Computed values

Crystal; Space group; Case; Functional; Electron affinity χ [eV]
As3 Ga6 P2 Sb1(010); Cm, #8; 6.0 Å film; HSE06; 4.3
SnGe2 (tin germanide); Imma, #74; (110) surface plane, 8.0 Å film, hydrogen-capped; PBEsol; 3.5